compound; space group; theory; remark; formation enthalpy [eV/atom]
CaMgAl; P-62m; DFT (PBEsol); -; -0.2
TaTi3V6Cu2; R3m, no. 160; DFT (r2SCAN); -; 0.0
Ta2MoGa; P4/mmm, no. 123; hybrid DFT (HSE06); doubtful: it includes the strain energy of another functional's geometry; -0.2
CdIn7Sn; Fmm2, no. 42; DFT (PBEsol); -; 0.0
MgPb2Sn2Se5; Imm2; BLYP; doubtful: it includes the strain energy of another functional's geometry; -0.6
Hf2FePtSb2; I-42d, no. 122; hybrid DFT (HSE06); -; -0.7
Ga5Sb3Se3; Pmm2; MS0; doubtful: it includes the strain energy of another functional's geometry; -0.3
ordered Hf0.5Zr0.5IBrCl; C2, no. 5; MACE-MPA-0 (machine-learned potential); doubtful: it includes the strain energy of another functional's geometry; -1.5
SrAu4ZnIn; I-4m2; DFT (PBEsol); -; -0.4
Ca2RuSi2; C2/m, no. 12; DFT (r2SCAN); -; -0.6
Ru4RhPt3; P4mm; DFT (r2SCAN); -; 0.0
TaNb2Mo3; Cmmm, no. 65; PET-OMat-S (machine-learned potential); -; -0.1
BaSrRhGe; R3m, no. 160; hybrid DFT (HSE06); doubtful: it includes the strain energy of another functional's geometry; -0.6
HfZrNbVN4; P1, no. 1; hybrid DFT (HSE06); -; -1.5
La2Pd6Zn; P-3m1, no. 164; PET-OMAD-S (machine-learned potential); -; -0.7
Ga2S2Se; I41md; r²SCAN-L; -; -0.8
MgZr3Pt2PdAl2; Amm2, no. 38; r²SCAN+SOC; -; -0.9
Ca3ZnTa4N4O8; P-42m, no. 111; DFT (LDA); doubtful: it includes the strain energy of another functional's geometry; -2.5
In8N4P2SbAs; Cm, no. 8; DFT (PBEsol); -; 0.1
KMg2Cd2As3; R-3m, no. 166; DFT (LDA); doubtful: it includes the strain energy of another functional's geometry; -0.5
Zn4InPbSi2As8; Amm2, no. 38; DFT (PBEsol); -; -0.1
Pd7CuAs2; I4/mmm, no. 139; DFT (r2SCAN); -; -0.3
ordered In0.5Ga0.5S0.5Se0.5; Pmn21, no. 31; DFT (LDA); doubtful: it includes the strain energy of another functional's geometry; -0.5
In4Ga2SbP5; C2/m, no. 12; rMS-RPBEl; doubtful: it includes the strain energy of another functional's geometry; 0.1
HfRu6Zn; P-6m2, no. 187; MACE-MPA-0 (machine-learned potential); -; 0.0
La2Ru2Al; C2/c, no. 15; DFT (PBEsol); -; -0.4
HfNb2Si2; P4/mbm, no. 127; r²SCAN+SOC; -; -0.8
Cu10Sn3; P63/m, no. 176; r²SCAN+rVV10; -; 0.0
Pb2CdSnTe4; P2/m, no. 10; DFT (r2SCAN); -; -0.4
MgIn3Sn2; Cmmm, no. 65; SevenNet-l3i5 (machine-learned potential); doubtful: it relaxed to a cell whose proportions differ from the given one's by over 8%; 0.0
Ta2NiRh3; C2, no. 5; DFT (r2SCAN); -; -0.4
Au2AlGaGe2Se8; C2; r²SCAN+D3(BJ); doubtful: it includes the strain energy of another functional's geometry; -0.4